According to HLE17, tetragonal La2Pd3AuGa4 (P-4m2, tetragonal) has a density of states N(E) averaged over approximately EF ± 0.4 eV of 1.217 states/eV per atom.

According to HSE06, orthorhombic Fe3Al (Immm, orthorhombic) (remark: doubtful: it relaxed to a cell whose proportions differ from the given one's by over 8%) has a density of states N(E) averaged over approximately EF ± 0.4 eV of 0.427 states/eV per atom, a spin polarisation of the electronic states near the Fermi level of -41.82 % and a maximum local spin moment of 2.951 Bohr magnetons. Measurements on Fe3Al (D03, Fm-3m) find an ordered moment of 1.46 μB (for Fe, 298 K, A site, neutron diffraction).

According to rVV10, Co2Te2ClBr (Pmm2) (remark: doubtful) has a density of states N(E) averaged over approximately EF ± 0.4 eV of 0.885 states/eV per atom.

According to LDA, a S dopant on an O site in tetragonal NiRh2O4 (on 1 of 16 sublattice sites) has a density of states N(E) averaged over approximately EF ± 0.4 eV of 0.717 states/eV per atom, a spin polarisation of the electronic states near the Fermi level of -44.02 %, a net magnetic moment of the simulation cell (spin only) of 7.973 Bohr magnetons and a maximum local spin moment of 1.268 Bohr magnetons.

At the HSE06 level, Pb substituting for Bi in PtPdAuBi (F-43m) (1 in 8) (remark: doubtful) shows a density of states N(E) averaged over approximately EF ± 0.4 eV of 0.270 states/eV per atom.

According to HSE06, monoclinic Pt5Ag7 (Pm, monoclinic) has a density of states N(E) averaged over approximately EF ± 0.4 eV of 0.325 states/eV per atom.

According to r2SCAN+SOC, a neutral missing Y atom (next to 3 Sb and 3 Te) in rhombohedral Y8Sb3PTe4 (R-3m, rhombohedral) (32 atoms/cell) has a density of states N(E) averaged over approximately EF ± 0.4 eV of 0.332 states/eV per atom.

According to r2SCAN, tetragonal Ni4AuAl3 (P4/mmm, tetragonal) has a density of states N(E) averaged over approximately EF ± 0.4 eV of 0.466 states/eV per atom.

At the BEEF-vdW level, Ni5Pd3B4 (Cm) shows a density of states N(E) averaged over approximately EF ± 0.4 eV of 0.467 states/eV per atom.

At the HLE17 level, Zn4Al3 (P63/m) shows a density of states N(E) averaged over approximately EF ± 0.4 eV of 0.339 states/eV per atom.

At the r2SCAN+rVV10 level, a Sn dopant on an Al site (next to 8 Al and 6 Cr) in orthorhombic CrAl2 (Cmcm, orthorhombic) (on 1 of 32 sublattice sites) shows a density of states N(E) averaged over approximately EF ± 0.4 eV of 0.336 states/eV per atom, a spin polarisation of the electronic states near the Fermi level of -2.27 %, a net magnetic moment of the simulation cell (spin only) of 0.378 Bohr magnetons and a maximum local spin moment of 2.413 Bohr magnetons.

According to r2SCAN, a neutral Sc-on-Ir antisite defect in rhombohedral Sc2Fe3Ir (R-3m, rhombohedral) (24 atoms/cell) has a density of states N(E) averaged over approximately EF ± 0.4 eV of 0.576 states/eV per atom, a spin polarisation of the electronic states near the Fermi level of -21.03 %, a net magnetic moment of the simulation cell (spin only) of 21.86 Bohr magnetons and a maximum local spin moment of 2.677 Bohr magnetons.

According to HSE06, tetragonal BaCa4Mg (P4/mmm, tetragonal) has a density of states N(E) averaged over approximately EF ± 0.4 eV of 0.902 states/eV per atom.

At the r2SCAN level, hexagonal Sc4SeS3 (P63/mmc, hexagonal) shows a density of states N(E) averaged over approximately EF ± 0.4 eV of 0.455 states/eV per atom.

At the r2SCAN level, a neutral Ta-on-W antisite defect in orthorhombic Ta2WMo2 (Fmm2, orthorhombic) (35 atoms/cell) shows a density of states N(E) averaged over approximately EF ± 0.4 eV of 0.620 states/eV per atom.

At the HSE06 level, tetragonal MgZr2Sn (I4/mmm, tetragonal) shows a density of states N(E) averaged over approximately EF ± 0.4 eV of 0.501 states/eV per atom.

According to r2SCAN+SOC, a neutral Sc-on-Rh antisite defect (14-fold site) in rhombohedral Sc3Rh4Cu (R-3m, rhombohedral) (32 atoms/cell) has a density of states N(E) averaged over approximately EF ± 0.4 eV of 0.410 states/eV per atom.

At the HSE06 level, a neutral O interstitial defect in cubic Ta7Ir (Pm-3, cubic) (32 atoms/cell) shows a density of states N(E) averaged over approximately EF ± 0.4 eV of 0.594 states/eV per atom.

According to HSE06, a S dopant on an O site in tetragonal SrAgO2 (P4/mmm, tetragonal) (on 1 of 16 sublattice sites) has a density of states N(E) averaged over approximately EF ± 0.4 eV of 0.123 states/eV per atom.

According to MS-B86bl, a Nb dopant on a Ta site in tetragonal HfTaSe (P4/nmm, tetragonal) (on 1 of 8 sublattice sites) has a density of states N(E) averaged over approximately EF ± 0.4 eV of 0.558 states/eV per atom.

According to PBEsol, a Ba dopant on a Sr site in orthorhombic SrPd4Si (Pmma, orthorhombic) (on 1 of 4 sublattice sites) has a density of states N(E) averaged over approximately EF ± 0.4 eV of 0.340 states/eV per atom.

At the r2SCAN+SOC level, a neutral Ti interstitial in hexagonal ZrTiCSe (P63mc, hexagonal) (32 atoms/cell) shows a density of states N(E) averaged over approximately EF ± 0.4 eV of 0.371 states/eV per atom.

At the r2SCAN+SOC level, a neutral missing In atom in tetragonal Hf4InGa (P4/mcc, tetragonal) (24 atoms/cell) shows a density of states N(E) averaged over approximately EF ± 0.4 eV of 0.885 states/eV per atom.

According to r2SCAN+SOC, monoclinic Mg5Ag5Zn2 (C2/m, monoclinic) has a density of states N(E) averaged over approximately EF ± 0.4 eV of 0.292 states/eV per atom.

According to PBEsol, a neutral missing Ta atom (site 2 of 2) in hexagonal TaNbN2 (P-62m, hexagonal) (36 atoms/cell) has a density of states N(E) averaged over approximately EF ± 0.4 eV of 0.218 states/eV per atom.

At the HSE06 level, a neutral Ti interstitial in monoclinic TiAl7 (C2/m, monoclinic) (32 atoms/cell) shows a density of states N(E) averaged over approximately EF ± 0.4 eV of 0.372 states/eV per atom.

According to HSE06, hexagonal HfPo(11-20) surface (P63/mmc, hexagonal) (film thickness 3.7 Å) has a density of states N(E) averaged over approximately EF ± 0.4 eV of 0.996 states/eV per atom.

At the HSEsol level, a Bi dopant on a Mn site in rock-salt MnN (Fm-3m, cubic) (on 1 of 16 sublattice sites) (remark: not the ground state) shows a density of states N(E) averaged over approximately EF ± 0.4 eV of 0.212 states/eV per atom, a spin polarisation of the electronic states near the Fermi level of 85.80 % and a maximum local spin moment of 3.894 Bohr magnetons.

At the r2SCAN+SOC level, a neutral Pt-on-Nb antisite in Nb2Pt9Au (P4/mmm) (24-atom cell) shows a density of states N(E) averaged over approximately EF ± 0.4 eV of 0.787 states/eV per atom.

At the r2SCAN level, a N dopant on a C site (site 1 of 3) in monoclinic Zr6C5O (C2/m, monoclinic) (on 1 of 20 sublattice sites) shows a density of states N(E) averaged over approximately EF ± 0.4 eV of 0.217 states/eV per atom.

According to PBEsol, monoclinic Y3Ru3Ga8 (C2/m, monoclinic) has a density of states N(E) averaged over approximately EF ± 0.4 eV of 0.532 states/eV per atom.

At the r2SCAN+SOC level, a neutral missing La atom (4-fold site) in tetragonal La3SnO2 (I4/mmm, tetragonal) (30 atoms/cell) shows a density of states N(E) averaged over approximately EF ± 0.4 eV of 0.238 states/eV per atom.